DFT results

TiTaWSb [Pmmm]
functional: r2SCAN
B0: 198 GPa

Cr2PrSi2C [P4/mmm]
functional: PBEsol
B0: 171 GPa

CoNi4Be8 [C2/m]
functional: r2SCAN
B0: 181 GPa

SnInNb6 [Pm-3]
functional: PBEsol
B0: 172 GPa

Nb3ZnN [Cmcm]
functional: r2SCAN
B0: 213 GPa

GaInSe3 [Cmc21]
functional: r2SCAN+rVV10
B0: 32 GPa

LiNdO2 [P21/c]
functional: r2SCAN
B0: 116 GPa

WInO4 [P-3m1]
functional: r2SCAN
B0: 38 GPa

NaI [P63/mmc]
functional: r2SCAN
B0: 13 GPa
experiment: NaI (Fm-3m): bulk modulus = 15.1 GPa (piston volume)

BeB2O4 [I-42d]
functional: r2SCAN
B0: 291 GPa

NiSc [Pm-3m]
functional: r2SCAN
B0: 117 GPa

Ga2MgAs2Te2S2 [P-3m1]
functional: r2SCAN+rVV10
B0: 33 GPa

ordered Hg0.25Cd0.75Se [P-43m]
functional: r2SCAN+rVV10
B0: 54 GPa

YLiGe2Se4 [Cm]
functional: r2SCAN
B0: 42 GPa

Li2Ca11Si4S14 [P-3m1]
functional: r2SCAN+rVV10
B0: 62 GPa

Zn3As2S6 [I-43m]
functional: r2SCAN
B0: 35 GPa

FeErC [P42/mmc]
functional: r2SCAN
B0: 124 GPa

Mn4MgS5 [R-3m]
functional: r2SCAN
B0: 83 GPa

Mg3Rb2Te4 [Ibam]
functional: r2SCAN+rVV10
B0: 20 GPa

Ba2AuBi [Fm-3m]
functional: r2SCAN+rVV10
B0: 35 GPa

InNaGeSiAs4 [I-4]
functional: r2SCAN+rVV10
B0: 57 GPa

ZnSb2 [P43212]
functional: r2SCAN+rVV10
B0: 45 GPa

Sr4RuSi [P4/nmm]
functional: PBEsol
B0: 20 GPa

BaWSiN4 [P63]
functional: r2SCAN
B0: 88 GPa

Na5K2F [P-3m1]
functional: r2SCAN
B0: 9 GPa

Be4Hf3LuGe4 [Fmm2]
functional: r2SCAN
B0: 133 GPa

Sn13O24 [P42/m]
functional: r2SCAN
B0: 152 GPa

AlCu5Si [Cm]
functional: r2SCAN
B0: 157 GPa

RbNaMgCl4 [P21/c]
functional: r2SCAN
B0: 27 GPa

ThMg3Ru4 [R-3m]
functional: r2SCAN
B0: 132 GPa

Al5Zn4Zr3 [Pmmm]
functional: r2SCAN
B0: 111 GPa

Co5B16 [Pmma]
functional: r2SCAN
B0: 275 GPa